Within PBE0@PBE, the (11-20) surface of Ga3AlAs4 (P3m1) (8.1 Å film) is found to have an electron affinity of 3.30 eV.
SnSiO4(100) surface (#113) (6.8 Å thick film) was studied in HSE06@PBE, where its electron affinity equals 5.35 eV.
CdZnSe2(11-20) surface (#156) (8.4 Å thick film) was studied in LDA, where its electron affinity equals 4.12 eV.
Within r2SCAN+rVV10, a sheet of CdCl2 (R-3m) (1 layer) is found to have an electron affinity of 3.69 eV.
A sheet of WMoO4 (Cm) (2 layers) was studied in PBEsol+U, where its electron affinity equals 5.62 eV.
Within LDA, a sheet of 3R-MoS2 (R3m) (2 layers) (remark: doubtful) is found to have an electron affinity of 4.49 eV. In the lab, MoS2 (P63/mmc) shows an electron affinity of 4 eV.
Within PBE0@PBE, the (11-20) surface of GaTaC2 (R3m) (6.9 Å film) is found to have an electron affinity of 2.94 eV.
A thin (110)-oriented layer of CdSe (thickness ≈ 9 Å, S substituted for the outermost Se) was studied in HSE06@PBE, where its electron affinity equals 4.36 eV.
Within rev-vdW-DF2, a free-standing 2D crystal of ScGeSbTe4 (#160) (1-layer-thick film) (remark: doubtful) is found to have an electron affinity of 4.62 eV.
Within PBEsol, ScInN2(11-20) surface (#156) (7.1 Å thick film) is found to have an electron affinity of 3.29 eV.
Within LDA, the (11-20) surface of ferroelectric LiNbO3 (R3c) (5.2 Å film) is found to have an electron affinity of 3.10 eV. In experiments on LiNbO3 (R3c), the electron affinity is 1.5 eV.
Within r2SCAN, GeBi2Se2Te2(10-11) surface (#166) (10.7 Å thick film) is found to have an electron affinity of 4.58 eV.
Vac_{Te}× in a sheet of GaTe (simulation box of 36 atoms) was studied in WC (remark: doubtful), where its electron affinity equals 4.55 eV.
A free-standing 2D crystal of Ge2SbAlS5 (#156) (1-layer-thick film) was studied in LDA (remark: doubtful), where its electron affinity equals 4.47 eV.
Within HSE06@PBE, YTlBr4(010) surface (#65) (10.5 Å thick film) is found to have an electron affinity of 2.91 eV.
Within PBEsol, the (11-20) surface of Hg3SSeTe (P3m1) (8.9 Å film) is found to have an electron affinity of 4.48 eV.